Within DFT (PBEsol), GaPO4 [I-4] is found to have a K0 of 27 GPa.
HfZr2Nb2N5 [Cm] was studied in PET-MAD-S 1.6 (machine-learned potential), where its K0 equals 220 GPa.
Within SevenNet-l3i5 (machine-learned potential), La2FeAlO6 [R-3] is found to have a K0 of 143 GPa.
Within SevenNet-l3i5 (machine-learned potential), Ti7NiSi8 [Pm] is found to have a K0 of 154 GPa.
TaNb3CB3 [R3m] was studied in MACE-MPA-0 (machine-learned potential), where its K0 equals 294 GPa.
CaMg2Sb2 [P-3m1] (in the CaMg2Bi2 lattice) was studied in r2SCAN meta-GGA, where its K0 equals 35 GPa.
CsCl-type LiAg was studied in r2SCAN meta-GGA, where its K0 equals 46 GPa.
Within PET-MAD-S 1.6 (machine-learned potential), YSc2InN4 [P2/m] is found to have a K0 of 176 GPa.
Within DFT (PBE), MnFe3 [Pm-3m] (remark: doubtful) is found to have a K0 of 284 GPa.
Within EAM (force field), TiAgCu2 [Fm-3m] is found to have a K0 of 109 GPa.
Within SevenNet-0 (machine-learned potential), ordered Ge0.125Si0.875C [P3m1] is found to have a K0 of 202 GPa.
Within Stillinger-Weber (force field), CdZn2Te3 [P3m1] is found to have a K0 of 50 GPa.
Within SevenNet-0 (machine-learned potential), L12 Fe3Pt [Pm-3m] is found to have a K0 of 157 GPa.
BaCaMn2O6 [Fm-3m] was studied in PET-OMat-S (machine-learned potential) (remark: not the ground state), where its K0 equals 117 GPa.
Within PET-OMat-S (machine-learned potential), Zn3S2Se [Imm2] is found to have a K0 of 64 GPa.
Heusler MnNi2In (in the MnCu2In lattice) was studied in MACE-MPA-0 (machine-learned potential), where its K0 equals 89 GPa.